rhombohedral ZnMn2SnO6 (R3), neutral Mn on the Sn site, 40-site supercell by EV93 → net μ_spin per cell 34.98 μ_B, largest local spin magnetic moment μ_spin 4.286 μ_B
AgInPtO4 (Imma), Pb substituting for In, 1 in 4 by r2SCAN+rVV10 (remark: doubtful: the moment doesn't fit the electron count, so bands are partly filled on this k-mesh) → net μ_spin per cell 0.614 μ_B, largest local spin magnetic moment μ_spin 0.072 μ_B
orthorhombic RbKPtTe2 (Imm2), neutral Pt vacancy, 40-site supercell by GGA-PBEsol → net μ_spin per cell 1.982 μ_B, largest local spin magnetic moment μ_spin 0.213 μ_B
TiIn7As5Sb3 (Cm), far pair by r2SCAN+D3(BJ) → net μ_spin per cell 1.997 μ_B, largest local spin magnetic moment μ_spin 0.872 μ_B
trigonal Ba3SrTa2O9 (P-3m1), Rb substituting for Ba (12-fold site), dopant: Rb, 16.7% by r2SCAN+rVV10 → net μ_spin per cell 0.997 μ_B, largest local spin magnetic moment μ_spin 0.099 μ_B
trigonal Ga2AlAs3 (P3m1), neutral Ga vacancy (site 1 of 4), 36-site supercell by r²SCAN (remark: doubtful: the moment doesn't fit the electron count, so bands are partly filled on this k-mesh) → net μ_spin per cell 1.221 μ_B, largest local spin magnetic moment μ_spin 0.160 μ_B
In3Al3PAs5 (R3), neutral In vacancy, 24-atom cell by GGA-PBEsol (remark: doubtful: the moment doesn't fit the electron count, so bands are partly filled on this k-mesh) → net μ_spin per cell 0.582 μ_B, largest local spin magnetic moment μ_spin 0.184 μ_B
tetragonal CrPd9Au2 (P4/mmm), Zn substituting for Au, substituted fraction x = 1/4 by GGA-PBEsol (remark: not the ground state; doubtful) → net μ_spin per cell 5.735 μ_B
rhombohedral Sr4N2HBr (R-3m), O substituting for N, substituted fraction x = 1/8 by r2SCAN+D4 (remark: doubtful: the moment doesn't fit the electron count, so bands are partly filled on this k-mesh) → net μ_spin per cell 0.588 μ_B, largest local spin magnetic moment μ_spin 0.022 μ_B
orthorhombic silver(I) dicyanamide (Pnma), Mo substituting for Ag, substituted fraction x = 1/8 by vdW-DF-C09 → net μ_spin per cell 5 μ_B
triclinic VP2O7 (P1), S substituting for O (site 2 of 4), substituted fraction x = 1/28 by GGA-PBEsol (remark: doubtful: it relaxed to a cell whose proportions differ from the given one's by over 8%) → net μ_spin per cell 4 μ_B, largest local spin magnetic moment μ_spin 0.733 μ_B
rhombohedral KScIn2Br6 (R3), neutral In vacancy (site 1 of 2), 30-site supercell by GGA-PBEsol (remark: doubtful: the moment doesn't fit the electron count, so bands are partly filled on this k-mesh) → net μ_spin per cell 0.537 μ_B, largest local spin magnetic moment μ_spin 0.140 μ_B
β-gallium monosulfide, Zr substituting for Ga, substituted fraction x = 1/16 by r2SCAN+rVV10 → net μ_spin per cell 1 μ_B, largest local spin magnetic moment μ_spin 0.479 μ_B
rhombohedral PbGe2Br6 (R-3m), neutral Br vacancy (site 1 of 3), 36-site supercell by rVV10 (remark: doubtful: the moment doesn't fit the electron count, so bands are partly filled on this k-mesh) → net μ_spin per cell 0.778 μ_B, largest local spin magnetic moment μ_spin 0.104 μ_B
Sc5In2GaN8 (Cm), neutral In vacancy (site 2 of 2), 32-atom cell by HSE (remark: doubtful) → net μ_spin per cell 3 μ_B
trigonal Hf2Sn2S5Se3 (P3m1), As substituting for S (site 4 of 5), substituted fraction x = 1/15 by mTASK (remark: doubtful) → net μ_spin per cell 1 μ_B, largest local spin magnetic moment μ_spin 0.160 μ_B
trigonal Cd3Zn5O8 (P3m1), Ni substituting for Zn (site 5 of 5), substituted fraction x = 1/15 by vdW-DF-cx (remark: doubtful: the moment doesn't fit the electron count, so bands are partly filled on this k-mesh) → net μ_spin per cell 2.125 μ_B, largest local spin magnetic moment μ_spin 1.647 μ_B
monoclinic SiWO5 (C2/c), In substituting for Si, substituted fraction x = 1/4 by rev-vdW-DF2+U → net μ_spin per cell 1 μ_B, largest local spin magnetic moment μ_spin 0.104 μ_B
Y2Si2O7 (P21/m), Ta substituting for Y, 1 in 8 by GGA-PBEsol → net μ_spin per cell 2 μ_B
triclinic disilver dimolybdate, Mn substituting for Ag (5-fold site), substituted fraction x = 1/8 by r²SCAN (remark: doubtful: the moment doesn't fit the electron count, so bands are partly filled on this k-mesh) → net μ_spin per cell 4.667 μ_B, largest local spin magnetic moment μ_spin 4.185 μ_B
orthorhombic La3GaO6 (Cmc21), H substituting for O (site 1 of 4), substituted fraction x = 1/24 by r²SCAN → net μ_spin per cell 1 μ_B, largest local spin magnetic moment μ_spin 0.087 μ_B
chalcopyrite CdSiAs2 (I-42d), Ru substituting for Cd, 1 in 10 by GGA-PBEsol (remark: doubtful: the moment doesn't fit the electron count, so bands are partly filled on this k-mesh) → net μ_spin per cell 1.702 μ_B, largest local spin magnetic moment μ_spin 0.703 μ_B
monoclinic TlInTiF6 (Cm), neutral F vacancy (site 1 of 4), 36-site supercell by r2SCAN+rVV10 → net μ_spin per cell 1 μ_B, largest local spin magnetic moment μ_spin 0.528 μ_B
K2ThSnSe4 (P2/m), neutral Th-on-K antisite (site 2 of 2), 32-atom cell by r2SCANh (remark: doubtful) → net μ_spin per cell 1 μ_B, largest local spin magnetic moment μ_spin 0.254 μ_B